Relaxed structures from a DFT study of interstitial Li at the perfect basal screw dislocation in GaN (P63mc)

They can include metastable forms and reference structures, such as a clean host or a free molecule. Learned potentials proposed many of the starting structures, and made any amorphous part.

The defect in the dipole's cell (Ga288LiN288, charge +1), relaxed in r2SCAN:
577
Lattice="16.6421 -15.5336 1.5917 16.5744 15.5336 -1.592 0 0 12.7345" pbc="T T T"
N 23.269 7.453 -0.678
Ga 10.365 8.083 -0.627
N 12.207 7.451 -0.475
Ga 21.42 8.103 -0.512
N 21.437 10.048 -0.492
Ga 12.21 10.668 -0.489
N 21.414 4.874 -0.397
Ga 12.219 5.501 -0.417
N 17.74 7.457 -0.406
Ga 15.897 8.091 -0.398
N 15.902 10.041 -0.402
Ga 17.74 10.681 -0.396
N 15.904 4.864 -0.312
Ga 17.736 5.508 -0.322
N 17.737 12.63 -0.322
Ga 15.898 13.264 -0.298
N 12.203 2.264 -0.183
Ga 21.396 2.921 -0.244
N 17.723 2.273 -0.136
Ga 15.889 2.915 -0.145
N 15.926 -0.318 0.137
Ga 17.752 0.325 0.113
N 21.44 -0.323 0.2
Ga 12.239 0.321 0.182
N 3.861 2.275 0.208
Ga 29.761 2.911 0.201
N 17.766 -2.904 0.324
Ga 15.927 -2.268 0.3
Ga 23.244 0.329 0.264
N 25.979 2.295 0.309
N 12.245 -2.914 0.391
Ga 21.457 -2.279 0.417
N 10.429 -0.321 0.379
Ga 10.413 -2.262 0.534
N 23.297 -2.891 0.624
Ga 7.609 2.905 0.561
N 7.613 4.854 0.611
N 10.404 -5.489 0.656
Ga 23.308 -4.851 0.654
Ga 26.114 5.614 0.747
N 27.012 -5.497 0.938
Ga 6.699 -4.838 0.941
Ga 24.192 8.112 0.896
N 6.691 -2.889 0.967
N 24.256 4.834 0.972
Ga 9.443 5.491 0.965
N 9.431 7.444 0.95
Ga 27.019 -2.265 1.053
N 20.502 7.461 1.095
Ga 13.135 8.087 1.124
N 13.138 10.036 1.108
Ga 20.504 10.684 1.117
N 28.85 -2.915 1.201
Ga 4.854 -2.267 1.176
N 27.029 -0.309 1.2
N 9.392 2.25 1.244
Ga 24.141 2.824 1.168
N 13.147 4.861 1.199
Ga 20.488 5.516 1.198
N 14.976 7.453 1.193
Ga 18.658 8.097 1.18
N 18.666 10.045 1.188
Ga 14.976 10.674 1.191
Ga 6.644 0.354 1.319
N 18.661 4.87 1.278
Ga 14.98 5.503 1.266
N 14.975 12.625 1.277
Ga 18.66 13.268 1.278
N 4.838 -0.318 1.391
Ga 28.848 0.316 1.405
N 20.468 2.272 1.388
Ga 13.133 2.914 1.399
Ga 18.639 2.919 1.435
N 32.538 -0.319 1.454
Ga 1.151 0.327 1.48
N 14.967 2.271 1.461
N 15.009 -13.266 1.724
N 18.683 -0.317 1.73
Ga 14.998 0.323 1.712
Ga 20.505 0.333 1.746
Ga 18.682 -12.612 1.752
N 13.174 -0.32 1.789
N 28.804 2.266 1.768
Ga 4.795 2.927 1.84
N 18.697 -10.662 1.912
Ga 15.02 -10.03 1.921
N 15.007 -2.909 1.908
Ga 18.688 -2.269 1.908
Ga 26.984 2.921 1.923
N 13.177 -10.675 1.991
Ga 20.535 -10.021 1.998
N 15.006 -8.081 1.994
Ga 18.695 -7.44 2.009
N 18.696 -5.489 1.999
Ga 15.01 -4.857 1.995
N 20.527 -2.904 2.01
Ga 13.171 -2.266 1.956
N 24.288 -0.304 2.016
Ga 9.444 0.324 1.962
N 6.59 2.244 2.025
N 20.533 -8.072 2.095
Ga 13.171 -7.442 2.064
N 13.169 -5.497 2.077
Ga 20.536 -4.858 2.071
N 9.463 -2.901 2.168
Ga 24.246 -2.259 2.226
N 27.022 4.862 2.223
Ga 6.663 5.49 2.192
N 9.473 -8.029 2.255
Ga 24.236 -7.449 2.3
N 24.242 -5.491 2.267
Ga 9.473 -4.845 2.263
N 7.633 -5.481 2.513
Ga 26.08 -4.856 2.516
Ga 7.64 -2.25 2.549
N 23.274 7.439 2.5
N 26.07 -2.9 2.604
N 10.388 4.852 2.597
Ga 23.274 5.491 2.593
Ga 10.365 8.083 2.556
N 12.207 7.451 2.708
Ga 21.43 8.095 2.673
N 21.438 10.044 2.691
Ga 12.211 10.667 2.694
N 3.923 -2.901 2.768
Ga 29.78 -2.274 2.818
N 7.687 -0.309 2.759
Ga 26.054 0.317 2.809
N 23.174 2.233 2.798
Ga 10.377 2.909 2.834
N 21.436 4.874 2.778
Ga 12.219 5.501 2.767
N 17.739 7.457 2.778
Ga 15.897 8.091 2.785
N 15.902 10.041 2.781
Ga 17.739 10.681 2.788
N 15.904 4.865 2.872
Ga 17.736 5.509 2.863
N 17.736 12.63 2.861
Ga 15.898 13.264 2.884
N 2.079 -0.316 3.047
N 29.782 -0.321 2.98
Ga 3.903 0.341 3.032
N 12.203 2.264 3
N 17.721 2.273 3.048
Ga 15.888 2.915 3.039
Ga 21.374 2.925 2.952
Ga 31.61 0.319 3.062
N 17.76 -13.26 3.322
Ga 15.933 -12.619 3.332
N 15.926 -0.318 3.321
Ga 17.752 0.326 3.296
N 21.441 -0.323 3.388
Ga 12.239 0.321 3.366
N 3.861 2.276 3.392
Ga 29.746 2.91 3.374
N 15.938 -10.67 3.499
Ga 17.777 -10.025 3.509
N 17.766 -2.904 3.507
Ga 15.927 -2.267 3.484
Ga 23.25 0.323 3.477
N 25.988 2.256 3.507
N 21.463 -10.656 3.591
Ga 12.283 -10.024 3.621
N 17.77 -8.076 3.593
Ga 15.933 -7.441 3.586
N 15.932 -5.493 3.588
Ga 17.771 -4.855 3.582
N 12.246 -2.912 3.575
Ga 21.457 -2.278 3.602
N 10.428 -0.321 3.563
N 12.243 -8.077 3.667
Ga 21.465 -7.443 3.701
N 21.468 -5.489 3.679
Ga 12.251 -4.853 3.677
Ga 10.413 -2.262 3.719
Ga 7.61 2.905 3.745
Ga 10.417 -7.411 3.843
N 10.407 -5.477 3.847
Ga 23.307 -4.851 3.836
N 23.297 -2.892 3.807
N 7.613 4.855 3.794
Ga 26.056 5.501 3.846
N 23.302 -8.089 3.87
N 27.012 -5.497 4.12
Ga 6.698 -4.837 4.129
Ga 9.443 5.491 4.148
N 9.431 7.444 4.133
Ga 24.202 8.093 4.076
N 6.691 -2.888 4.152
Ga 27.021 -2.272 4.238
Ga 24.214 2.901 4.246
N 24.225 4.852 4.173
N 20.504 7.46 4.278
Ga 13.135 8.086 4.307
N 13.139 10.035 4.291
Ga 20.505 10.682 4.3
N 28.853 -2.917 4.383
Ga 4.854 -2.266 4.361
N 27.036 -0.322 4.388
N 9.392 2.25 4.428
N 13.147 4.861 4.383
Ga 14.98 5.503 4.45
Ga 20.5 5.514 4.376
N 14.976 7.453 4.377
Ga 18.661 8.096 4.363
N 18.666 10.044 4.371
Ga 14.977 10.673 4.375
Ga 6.644 0.354 4.503
N 18.666 4.871 4.459
N 14.977 12.624 4.46
Ga 18.66 13.268 4.461
N 4.838 -0.318 4.575
N 32.537 -0.319 4.636
Ga 28.851 0.313 4.588
N 14.966 2.271 4.645
N 20.458 2.272 4.575
Ga 13.132 2.914 4.583
Ga 18.634 2.921 4.62
Ga 1.15 0.327 4.663
N 15.001 -13.265 4.904
Ga 18.682 -12.612 4.936
N 18.681 -0.318 4.914
Ga 14.997 0.323 4.895
Ga 20.502 0.333 4.93
N 13.174 -0.321 4.973
N 28.809 2.26 4.952
Ga 4.795 2.927 5.023
N 18.698 -10.662 5.095
Ga 15.027 -10.03 5.109
N 15.007 -2.909 5.091
Ga 13.17 -2.267 5.141
Ga 18.688 -2.27 5.092
Ga 9.444 0.323 5.146
Ga 26.989 2.906 5.109
N 13.192 -10.677 5.182
Ga 20.536 -10.021 5.182
N 15.011 -8.081 5.179
Ga 18.695 -7.44 5.192
N 18.696 -5.489 5.183
Ga 15.011 -4.856 5.18
N 20.527 -2.904 5.194
N 24.292 -0.317 5.2
N 6.59 2.244 5.208
N 20.533 -8.073 5.278
Ga 13.176 -7.441 5.253
N 13.172 -5.496 5.263
Ga 20.536 -4.858 5.255
N 9.466 -8.084 5.427
N 24.242 -5.494 5.45
N 9.461 -2.899 5.354
Ga 24.247 -2.266 5.411
N 27.002 4.847 5.379
Ga 6.663 5.489 5.376
Ga 24.236 -7.45 5.483
Ga 9.47 -4.843 5.452
N 7.634 -5.491 5.696
Ga 26.08 -4.861 5.699
Ga 7.639 -2.249 5.734
N 23.27 7.443 5.687
Ga 10.366 8.081 5.739
N 26.071 -2.907 5.789
N 10.388 4.852 5.781
Ga 23.268 5.494 5.777
N 7.686 -0.308 5.944
N 23.191 2.236 5.925
N 12.207 7.451 5.892
Ga 21.431 8.094 5.856
N 21.437 10.044 5.875
Ga 12.212 10.664 5.877
N 3.924 -2.902 5.951
Ga 29.782 -2.276 6.001
Ga 26.055 0.308 5.988
Ga 10.377 2.909 6.018
N 21.432 4.873 5.966
Ga 12.219 5.5 5.951
Ga 17.74 5.509 6.045
N 17.741 7.457 5.962
Ga 15.898 8.091 5.969
N 15.903 10.04 5.965
Ga 17.741 10.679 5.972
N 17.738 12.629 6.045
Ga 21.393 2.923 6.122
N 15.906 4.865 6.055
Ga 15.899 13.263 6.067
N 2.079 -0.316 6.229
N 29.786 -0.325 6.164
Ga 3.903 0.34 6.215
Ga 31.613 0.319 6.245
N 12.203 2.264 6.185
N 17.716 2.273 6.231
Ga 15.885 2.916 6.223
N 17.758 -13.26 6.504
Ga 15.929 -12.62 6.512
N 15.924 -0.319 6.505
Ga 12.239 0.321 6.55
Ga 17.749 0.326 6.479
N 21.444 -0.323 6.57
Ga 23.249 0.339 6.643
N 3.862 2.275 6.575
Ga 29.748 2.909 6.553
N 15.942 -10.671 6.686
Ga 17.778 -10.026 6.695
N 17.765 -2.905 6.691
Ga 15.927 -2.268 6.668
N 10.428 -0.321 6.747
N 25.997 2.244 6.696
N 21.463 -10.656 6.775
Ga 12.261 -10.032 6.793
N 12.24 -8.083 6.848
N 17.772 -8.077 6.778
Ga 15.934 -7.442 6.771
N 15.932 -5.493 6.773
Ga 17.771 -4.855 6.766
N 12.244 -2.916 6.759
Ga 21.459 -2.278 6.785
Ga 21.465 -7.445 6.884
N 21.468 -5.492 6.863
Ga 12.245 -4.86 6.86
Ga 10.413 -2.262 6.904
Ga 7.609 2.905 6.929
Ga 10.403 -7.443 7.007
N 10.404 -5.496 7.027
Ga 23.307 -4.856 7.019
N 23.296 -2.899 6.99
N 7.613 4.854 6.978
Ga 26.055 5.492 7.002
N 23.302 -8.09 7.054
N 27.013 -5.499 7.304
Ga 6.7 -4.845 7.311
N 6.691 -2.893 7.335
Ga 9.443 5.49 7.332
N 9.431 7.444 7.318
Ga 24.202 8.086 7.259
Ga 27.025 -2.279 7.42
Ga 24.219 2.9 7.37
N 24.224 4.846 7.362
Ga 4.854 -2.269 7.544
N 20.505 7.458 7.463
Ga 13.135 8.085 7.491
Ga 18.661 8.095 7.547
N 13.14 10.035 7.476
Ga 20.505 10.68 7.483
N 28.856 -2.921 7.566
N 27.043 -0.33 7.568
N 9.392 2.25 7.612
N 13.147 4.861 7.566
N 18.667 4.871 7.644
Ga 14.98 5.503 7.633
Ga 20.501 5.511 7.559
N 14.976 7.453 7.56
N 18.667 10.044 7.555
Ga 14.978 10.672 7.558
N 14.979 12.622 7.644
Ga 18.66 13.267 7.645
Ga 6.644 0.353 7.686
N 20.456 2.27 7.747
N 4.838 -0.319 7.758
N 32.54 -0.32 7.819
Ga 1.152 0.327 7.846
Ga 28.855 0.309 7.769
N 14.966 2.271 7.83
Ga 13.133 2.914 7.767
Ga 18.634 2.92 7.799
N 15.002 -13.266 8.088
Ga 18.683 -12.612 8.118
N 18.679 -0.319 8.096
Ga 14.996 0.322 8.079
Ga 20.499 0.332 8.107
N 28.814 2.257 8.136
N 13.173 -0.322 8.156
Ga 4.795 2.927 8.207
N 18.698 -10.662 8.281
Ga 15.021 -10.031 8.29
N 15.006 -2.91 8.275
Ga 13.169 -2.27 8.324
Ga 18.687 -2.271 8.274
Ga 9.444 0.323 8.329
Ga 26.992 2.899 8.281
N 13.184 -10.678 8.358
Ga 20.536 -10.022 8.367
N 15.008 -8.082 8.362
Ga 13.172 -7.445 8.432
Ga 18.695 -7.441 8.377
N 13.17 -5.499 8.446
N 18.695 -5.49 8.367
Ga 15.009 -4.858 8.363
Ga 20.536 -4.861 8.437
N 20.525 -2.907 8.375
N 24.301 -0.329 8.375
N 6.59 2.244 8.392
N 20.533 -8.073 8.462
N 9.462 -2.905 8.536
N 27.001 4.842 8.55
N 9.465 -8.093 8.609
N 24.243 -5.493 8.634
Ga 9.471 -4.851 8.631
Ga 24.25 -2.277 8.589
Ga 6.663 5.489 8.56
Ga 24.236 -7.451 8.667
N 7.634 -5.496 8.881
Ga 26.082 -4.863 8.884
Ga 7.64 -2.252 8.916
N 23.274 7.429 8.877
Ga 10.366 8.081 8.924
N 26.075 -2.909 8.973
N 10.388 4.852 8.964
Ga 23.275 5.479 8.966
Ga 21.432 8.091 9.039
N 3.924 -2.903 9.136
N 7.686 -0.31 9.127
N 23.161 2.197 9.059
Ga 12.219 5.5 9.134
N 12.207 7.451 9.076
N 17.74 7.456 9.145
N 15.902 10.04 9.149
N 21.439 10.041 9.059
Ga 12.212 10.665 9.062
Ga 29.784 -2.281 9.183
Ga 26.06 0.291 9.163
Ga 10.377 2.909 9.201
N 15.904 4.864 9.238
N 21.437 4.868 9.154
Ga 17.737 5.508 9.228
Ga 15.898 8.09 9.152
Ga 17.74 10.68 9.155
N 17.737 12.629 9.229
N 29.791 -0.33 9.344
Ga 21.378 2.918 9.297
Ga 15.898 13.263 9.252
N 2.078 -0.317 9.414
Ga 3.903 0.34 9.399
Ga 31.617 0.317 9.427
N 12.203 2.264 9.368
N 17.722 2.272 9.416
Ga 15.888 2.915 9.407
N 17.761 -13.261 9.687
Ga 15.934 -12.62 9.692
N 15.925 -0.319 9.688
N 21.432 -0.333 9.75
Ga 12.239 0.32 9.733
Ga 17.751 0.325 9.662
Ga 29.766 2.908 9.725
Ga 23.238 0.296 9.808
N 3.861 2.275 9.759
N 15.937 -10.671 9.869
Ga 17.775 -10.026 9.878
Ga 17.771 -4.856 9.95
N 12.244 -2.918 9.943
N 17.765 -2.905 9.875
Ga 15.927 -2.268 9.851
N 10.428 -0.322 9.93
N 26.003 2.233 9.877
N 21.463 -10.656 9.96
Ga 12.262 -10.034 9.97
N 12.239 -8.086 10.031
N 17.77 -8.077 9.962
Ga 15.932 -7.443 9.954
N 15.931 -5.494 9.956
N 21.468 -5.49 10.047
Ga 12.245 -4.862 10.043
Ga 21.453 -2.286 9.967
Ga 21.465 -7.444 10.068
Ga 10.413 -2.263 10.085
Ga 7.609 2.905 10.112
N 23.302 -8.089 10.239
Ga 10.403 -7.443 10.181
N 10.403 -5.498 10.209
Ga 23.307 -4.855 10.204
N 23.296 -2.896 10.174
N 7.613 4.854 10.162
Ga 26.073 5.503 10.161
Ga 24.202 8.095 10.438
N 27.014 -5.499 10.49
Ga 6.7 -4.844 10.493
N 6.691 -2.893 10.518
Ga 24.18 2.816 10.483
Ga 9.443 5.491 10.516
N 9.431 7.444 10.502
Ga 27.024 -2.276 10.607
N 24.232 4.802 10.572
N 20.502 7.458 10.646
Ga 4.854 -2.268 10.727
N 13.147 4.86 10.75
Ga 20.489 5.513 10.738
N 14.976 7.453 10.744
Ga 13.135 8.086 10.675
Ga 18.658 8.096 10.729
N 13.139 10.036 10.66
N 18.666 10.044 10.738
Ga 14.977 10.672 10.742
Ga 20.504 10.683 10.665
N 28.856 -2.918 10.751
N 27.041 -0.323 10.757
N 9.392 2.25 10.795
N 18.662 4.868 10.826
Ga 14.98 5.503 10.816
N 14.977 12.622 10.829
Ga 18.66 13.268 10.829
N 4.838 -0.319 10.942
Ga 6.644 0.354 10.87
N 20.47 2.27 10.937
N 32.538 -0.32 11.005
Ga 1.151 0.327 11.031
Ga 28.867 0.288 10.952
N 14.967 2.271 11.013
Ga 13.133 2.913 10.95
Ga 18.64 2.918 10.986
N 15.012 -13.267 11.269
Ga 18.682 -12.613 11.302
N 13.174 -0.322 11.34
N 18.681 -0.318 11.28
Ga 14.997 0.322 11.262
Ga 20.501 0.331 11.294
N 28.861 2.241 11.315
Ga 27.071 2.84 11.432
Ga 4.795 2.927 11.391
N 13.173 -10.68 11.545
N 18.697 -10.662 11.463
Ga 15.016 -10.032 11.475
Ga 20.535 -10.021 11.55
N 15.006 -8.083 11.546
Ga 15.008 -4.858 11.546
N 15.006 -2.91 11.459
Ga 13.169 -2.268 11.507
Ga 18.687 -2.27 11.459
Ga 9.444 0.323 11.512
N 20.533 -8.072 11.646
Ga 13.169 -7.447 11.615
Ga 18.694 -7.44 11.56
N 13.169 -5.501 11.63
N 18.695 -5.49 11.551
Ga 20.536 -4.86 11.623
N 20.526 -2.906 11.561
N 24.29 -0.315 11.557
N 6.59 2.244 11.576
N 9.462 -2.902 11.719
Ga 6.663 5.49 11.743
N 9.465 -8.092 11.793
N 24.242 -5.492 11.818
Ga 9.472 -4.846 11.811
Ga 24.247 -2.268 11.775
N 26.964 4.829 11.756
Ga 24.236 -7.45 11.852
N 7.635 -5.492 12.064
Ga 26.081 -4.86 12.068
Ga 7.64 -2.25 12.099
N 10.388 4.852 12.148
N 26.07 -2.904 12.156
Li 25.18 4.021 12.176
Ga 23.216 5.524 12.154
N 3.923 -2.902 12.318
N 7.687 -0.309 12.31
N 23.208 2.252 12.325
Ga 29.783 -2.28 12.372
Ga 26.046 0.321 12.351
Ga 10.377 2.909 12.385
N 29.787 -0.329 12.538
N 2.079 -0.316 12.598
Ga 3.903 0.341 12.582
Ga 31.614 0.317 12.615
N 17.76 -13.261 12.872
Ga 15.932 -12.621 12.88
N 15.937 -10.671 13.051
N 21.463 -10.656 13.143
Ga 17.776 -10.026 13.061
N 17.769 -8.077 13.145
Ga 15.932 -7.442 13.137
N 15.932 -5.493 13.139
Ga 17.771 -4.855 13.133
Ga 12.248 -10.039 13.161
N 12.233 -8.091 13.216
N 21.469 -5.489 13.231
Ga 12.247 -4.856 13.225
Ga 21.465 -7.444 13.252
N 23.302 -8.089 13.422
Ga 10.408 -7.429 13.36
